DFT results

Formula  System  Method  Remark  Distance from He to the nearest host atom [Å]  Coordination number of He
an extra He atom in amorphous Ti35Al15N50  mean over cells, at the most stable site  r²SCAN  a most stable site has a host atom moved to another place, and a lower one may have been missed; a learned potential made the glass  2.39  12.3